Simulation summary

formula	space group	method	result
RhNiMgSc	F-43m	r²SCAN	unscreened intraband plasma energy 3.83 eV; lowest principal unscreened plasma frequency 3.58 eV; lowest plasmon energy 12.92 eV; Q_LSP (−ε′/ε″) at 633 nm 0.64; solar energy absorption of an opaque layer 37 %; luminous transmittance T_lum for a 10 nm thin film 42 %
SnGa3Ir4Y2	P-4m2	r²SCAN	unscreened intraband plasma energy 4.24 eV; lowest principal unscreened plasma frequency 3.43 eV; lowest plasmon energy 14.20 eV; Q_LSP (−ε′/ε″) at 633 nm 0.03; solar energy absorption of an opaque layer 42 %; luminous transmittance T_lum for a 10 nm thin film 24 %
Pt2Y3Ge3	Cmcm	r²SCAN	unscreened intraband plasma energy 2.84 eV; lowest principal unscreened plasma frequency 2.14 eV; lowest plasmon energy 15.45 eV; solar energy absorption of an opaque layer 51 %; luminous transmittance T_lum for a 10 nm thin film 29 %; bandwidth of hyperbolic dispersion 0.00 eV
ZrSc3N4	Cmmm	r²SCAN	unscreened intraband plasma energy 5.07 eV; lowest principal unscreened plasma frequency 4.96 eV; lowest plasmon energy 1.81 eV; threshold photon energy ħω_ib for interband absorption 0.68 eV; energy width of the transparent range above the plasmon 0.81 eV; solar energy absorption of an opaque layer 48 %
Al4InRhSc	P4/mmm	r²SCAN	unscreened intraband plasma energy 4.69 eV; lowest principal unscreened plasma frequency 3.65 eV; lowest plasmon energy 15.14 eV; solar energy absorption of an opaque layer 46 %; luminous transmittance T_lum for a 10 nm thin film 22 %; bandwidth of hyperbolic dispersion 0.00 eV
Mo7W5	C2/m	r²SCAN	unscreened intraband plasma energy 7.49 eV; lowest principal unscreened plasma frequency 7.44 eV; lowest plasmon energy 10.80 eV; solar energy absorption of an opaque layer 36 %; luminous transmittance T_lum for a 10 nm thin film 15 %; bandwidth of hyperbolic dispersion 0.00 eV
Sc6YLa	P-6m2	r²SCAN	unscreened intraband plasma energy 2.23 eV; lowest principal unscreened plasma frequency 1.66 eV; lowest plasmon energy 7.82 eV; Q_LSP (−ε′/ε″) at 633 nm 0.03; solar energy absorption of an opaque layer 42 %; luminous transmittance T_lum for a 10 nm thin film 22 %
Cu3GeSe2S2	Fmm2	r²SCAN	unscreened intraband plasma energy 2.87 eV; lowest principal unscreened plasma frequency 2.66 eV; lowest plasmon energy 1.41 eV; energy width of the transparent range above the plasmon 0.15 eV; solar energy absorption of an opaque layer 69 %; luminous transmittance T_lum for a 10 nm thin film 62 %
La2Ag3Al	Fmmm	r²SCAN	unscreened intraband plasma energy 3.50 eV; lowest principal unscreened plasma frequency 3.27 eV; lowest plasmon energy 10.97 eV; Q_LSP (−ε′/ε″) at 633 nm 0.80; solar energy absorption of an opaque layer 36 %; luminous transmittance T_lum for a 10 nm thin film 38 %
CuW4Ta5	P4/mmm	r²SCAN	unscreened intraband plasma energy 5.04 eV; lowest principal unscreened plasma frequency 3.83 eV; lowest plasmon energy 23.19 eV; Q_LSP (−ε′/ε″) at 633 nm 0.09; solar energy absorption of an opaque layer 37 %; luminous transmittance T_lum for a 10 nm thin film 24 %
Zn3PtLa	Cmcm	r²SCAN	unscreened intraband plasma energy 3.70 eV; lowest principal unscreened plasma frequency 2.72 eV; lowest plasmon energy 11.66 eV; Q_LSP (−ε′/ε″) at 633 nm 0.48; solar energy absorption of an opaque layer 35 %; luminous transmittance T_lum for a 10 nm thin film 28 %
MgYSb	I4/mmm	r²SCAN+rVV10	unscreened intraband plasma energy 3.73 eV; lowest principal unscreened plasma frequency 1.80 eV; lowest plasmon energy 14.29 eV; solar energy absorption of an opaque layer 52 %; luminous transmittance T_lum for a 10 nm thin film 36 %; bandwidth of hyperbolic dispersion 0.12 eV
Al2AgSc	P4/mmm	r²SCAN	unscreened intraband plasma energy 5.80 eV; lowest plasmon energy 14.23 eV; Q_LSP (−ε′/ε″) at 633 nm 0.09; solar energy absorption of an opaque layer 38 %; luminous transmittance T_lum for a 10 nm thin film 26 %; bandwidth of hyperbolic dispersion 0.00 eV
Ag6YLa5	Cmmm	r²SCAN	unscreened intraband plasma energy 4.16 eV; lowest principal unscreened plasma frequency 3.94 eV; lowest plasmon energy 10.95 eV; Q_LSP (−ε′/ε″) at 633 nm 0.34; solar energy absorption of an opaque layer 41 %; luminous transmittance T_lum for a 10 nm thin film 37 %
Nb2PtSe2S4	C2/m	r²SCAN+rVV10	unscreened intraband plasma energy 2.38 eV; lowest principal unscreened plasma frequency 0.35 eV; lowest plasmon energy 21.57 eV; solar energy absorption of an opaque layer 64 %; luminous transmittance T_lum for a 10 nm thin film 45 %; bandwidth of hyperbolic dispersion 0.73 eV
La4P3Cl	Cmmm	r²SCAN+rVV10	unscreened intraband plasma energy 3.75 eV; lowest principal unscreened plasma frequency 3.43 eV; lowest plasmon energy 1.43 eV; energy width of the transparent range above the plasmon 0.03 eV; solar energy absorption of an opaque layer 61 %; luminous transmittance T_lum for a 10 nm thin film 62 %
Ir5Y2B2	R-3m	r²SCAN	unscreened intraband plasma energy 2.20 eV; lowest principal unscreened plasma frequency 1.91 eV; lowest plasmon energy 16.20 eV; solar energy absorption of an opaque layer 40 %; luminous transmittance T_lum for a 10 nm thin film 18 %; bandwidth of hyperbolic dispersion 0.00 eV
Sn2Ag	I4/mcm	r²SCAN	unscreened intraband plasma energy 7.11 eV; lowest principal unscreened plasma frequency 7.01 eV; lowest plasmon energy 12.16 eV; Q_LSP (−ε′/ε″) at 633 nm 0.98; solar energy absorption of an opaque layer 21 %; luminous transmittance T_lum for a 10 nm thin film 14 %
Ga8Ag3Mg3	Immm	r²SCAN	unscreened intraband plasma energy 5.10 eV; lowest principal unscreened plasma frequency 4.40 eV; lowest plasmon energy 13.28 eV; Q_LSP (−ε′/ε″) at 633 nm 0.30; solar energy absorption of an opaque layer 30 %; luminous transmittance T_lum for a 10 nm thin film 10 %
Zn2PtTi	P2_1/m	r²SCAN	unscreened intraband plasma energy 3.63 eV; lowest principal unscreened plasma frequency 3.04 eV; lowest plasmon energy 13.67 eV; Q_LSP (−ε′/ε″) at 633 nm 0.12; solar energy absorption of an opaque layer 42 %; luminous transmittance T_lum for a 10 nm thin film 26 %
Ti8C4O3N	R-3m	r²SCAN	unscreened intraband plasma energy 4.74 eV; lowest principal unscreened plasma frequency 3.68 eV; lowest plasmon energy 11.79 eV; Q_LSP (−ε′/ε″) at 633 nm 0.46; solar energy absorption of an opaque layer 42 %; luminous transmittance T_lum for a 10 nm thin film 50 %
NiGd3Si2	Pnma	r²SCAN	unscreened intraband plasma energy 1.71 eV; lowest principal unscreened plasma frequency 0.93 eV; lowest plasmon energy 14.52 eV; solar energy absorption of an opaque layer 52 %; luminous transmittance T_lum for a 10 nm thin film 30 %; bandwidth of hyperbolic dispersion 0.00 eV
ZnNiGe	F-43m	r²SCAN	unscreened intraband plasma energy 8.15 eV; lowest plasmon energy 16.33 eV; Q_LSP (−ε′/ε″) at 633 nm 0.58; solar energy absorption of an opaque layer 28 %; luminous transmittance T_lum for a 10 nm thin film 40 %; average interband contribution to Im(ε) in the 800–2500 nm range 14
Pd2RhFe3	Cmmm	r²SCAN	unscreened intraband plasma energy 5.87 eV; lowest principal unscreened plasma frequency 5.51 eV; Q_LSP (−ε′/ε″) at 633 nm 0.06; solar energy absorption of an opaque layer 37 %; luminous transmittance T_lum for a 10 nm thin film 17 %; bandwidth of hyperbolic dispersion 0.00 eV